methylated amorphous SiO2 with 2.8 × 10¹⁴ Si-CH3/cm² and 1.4 × 10¹⁴ OH/cm² (SiOCH model), reaction O-H* + AlMe2(OiPr) → O-AlMe2* + iPrOH (AlMe2(OiPr) = isopropoxodimethylaluminium), 1.45 nm² surface unit cell, gas-phase pressure of 10 Pa by transition-state theory on r²SCAN+rVV10 (remark: this method missed its lab check on sticking probabilities; an upper limit; no saddle was found; one patch of a glass that a learned potential made; the slab may have a lower form) → log10 of the net rate per site in s⁻¹ at 150 °C, for this reaction in the absence of competing ones 4.4, log10 of the net rate per site in s⁻¹ at 250 °C, for this reaction in the absence of competing ones 4.3, log10 of the net rate per site in s⁻¹ at 350 °C, for this reaction in the absence of competing ones 4.3, log10 of the net rate per site in s⁻¹ at 450 °C, for this reaction in the absence of competing ones 4.3
amorphous HfO2 with 6.7 OH per 100 Å² of surface, reaction pyrrole → NC4H4* + H* (by N-H scission), 1.19 nm² surface unit cell, gas-phase pressure of 10 Pa by transition-state theory on ωB97M-V//r²SCAN+rVV10 (remark: r2SCAN+rVV10 missed its lab check on sticking probabilities; a higher saddle may lie on the way; an approximate top, which may be no true saddle; one patch of a glass that a learned potential made; the product can fall back, so it assumes a further step that takes 1 s; with estimated vibrations) → log10 of the net rate per site in s⁻¹ at 150 °C, for this reaction in the absence of competing ones -3.6, log10 of the net rate per site in s⁻¹ at 250 °C, for this reaction in the absence of competing ones -5.4, log10 of the net rate per site in s⁻¹ at 350 °C, for this reaction in the absence of competing ones -6.6, log10 of the net rate per site in s⁻¹ at 450 °C, for this reaction in the absence of competing ones -7.4
amorphous Si3N4 with 4.3 NH2 and 4.3 NH per nm², reaction [C4H11O3Si]* + Ru(tmm)(CO)3 → [C4H11O3Si]Ru(tmm)(CO)2* + CO (Ru(tmm)(CO)3 = tricarbonyl(trimethylenemethane)ruthenium) at a full inhibitor layer of butyltrihydroxysilane (bound by Si(nBu)(OH)3 + NH2* → SiC4H11O3* + NH3; 3.4 per nm²), less one molecule per cell,, 1.16 nm² cell, gas at 10 Pa by transition-state theory on rev-vdW-DF2//r²SCAN+rVV10 (remark: not checked against measurements; its edge-sharing tetrahedra may be unusually reactive; one patch of a glass that a learned potential made; the reference layer relaxed to a lower form; the slab has a lower form; with estimated vibrations) → log10 of the net rate per site in s⁻¹ at 150 °C, for this reaction in the absence of competing ones -15.5, log10 of the net rate per site in s⁻¹ at 250 °C, for this reaction in the absence of competing ones -12.6, log10 of the net rate per site in s⁻¹ at 350 °C, for this reaction in the absence of competing ones -10.6
pristine Ru(0001), reaction AlCl3 → AlCl2* + Cl*, 1.01 nm² surface unit cell, gas-phase pressure of 10 Pa by transition-state theory on rev-vdW-DF2//r²SCAN+rVV10 (remark: this method missed its lab check on sticking probabilities; the product can fall back, so it assumes a further step that takes 1 s) → log10 of the net rate per site in s⁻¹ at 150 °C, for this reaction in the absence of competing ones 3.2, log10 of the net rate per site in s⁻¹ at 250 °C, for this reaction in the absence of competing ones 2.6, log10 of the net rate per site in s⁻¹ at 350 °C, for this reaction in the absence of competing ones 2.2, log10 of the net rate per site in s⁻¹ at 450 °C, for this reaction in the absence of competing ones 1.9
amorphous Al2O3 with 7.2 OH per 100 Å² of surface, reaction [CHO2]* + Mo(CO)6 → [CHO2]Mo(CO)5* + CO at a full inhibitor layer of HCOOH (bound by HCOOH + OH* → CHO2* + H2O; 4.5 per nm²), 1.11 nm² surface unit cell, gas-phase pressure of 10 Pa by transition-state theory on optB88-vdW//r²SCAN+rVV10 (remark: not checked against measurements; one patch of a glass that a learned potential made; the slab has a lower form; with estimated vibrations) → log10 of the net rate per site in s⁻¹ at 150 °C, for this reaction in the absence of competing ones -7.1, log10 of the net rate per site in s⁻¹ at 250 °C, for this reaction in the absence of competing ones -5.7, log10 of the net rate per site in s⁻¹ at 350 °C, for this reaction in the absence of competing ones -4.8
pristine Mo(110), reaction TaCl5 → TaCl4* + Cl* at a full inhibitor layer of (dimethylamino)trimethylsilane (bound by SiMe3(NMe2) → SiC5H14N* + ½ H2; 2.0 per nm²), 1.54 nm² surface unit cell, gas-phase pressure of 10 Pa by transition-state theory on rev-vdW-DF2//r²SCAN+rVV10 (remark: not checked against measurements; from a constrained structure, not a true saddle; the inhibitors move aside, over an unknown barrier; the top may be a constrained point on the way into the layer; with estimated vibrations) → log10 of the net rate per site in s⁻¹ at 250 °C, for this reaction in the absence of competing ones 2.8, log10 of the net rate per site in s⁻¹ at 400 °C, for this reaction in the absence of competing ones 2.1, log10 of the net rate per site in s⁻¹ at 550 °C, for this reaction in the absence of competing ones 1.7
pristine W(110), reaction Ru(tmm)(CO)3 → C7H5O3Ru* + H* (by C-H scission; Ru(tmm)(CO)3 = tricarbonyl(trimethylenemethane)ruthenium) at a full inhibitor layer of acetic acid (bound by AcOH → C2H3O2* + ½ H2; 7.4 per nm²), 1.48 nm² surface unit cell, gas-phase pressure of 10 Pa by transition-state theory on r²SCAN+rVV10 (remark: not checked against measurements; from a constrained structure, not a true saddle; the final products' energy is unknown; the inhibitors move aside, over an unknown barrier; with estimated vibrations) → log10 of the net rate per site in s⁻¹ at 150 °C, for this reaction in the absence of competing ones -57.3, log10 of the net rate per site in s⁻¹ at 250 °C, for this reaction in the absence of competing ones -47.0, log10 of the net rate per site in s⁻¹ at 350 °C, for this reaction in the absence of competing ones -40.0
clean (100) surface of TiN, reaction WF6 → WF5* + F*, 1.16 nm² surface unit cell, gas-phase pressure of 10 Pa by transition-state theory on rev-vdW-DF2//r²SCAN+rVV10 (remark: this method missed its lab check on sticking probabilities; the path was followed in a higher electronic state) → log10 of the net rate per site in s⁻¹ at 150 °C, for this reaction in the absence of competing ones 4.2, log10 of the net rate per site in s⁻¹ at 250 °C, for this reaction in the absence of competing ones 4.1, log10 of the net rate per site in s⁻¹ at 350 °C, for this reaction in the absence of competing ones 4.1, log10 of the net rate per site in s⁻¹ at 450 °C, for this reaction in the absence of competing ones 4.1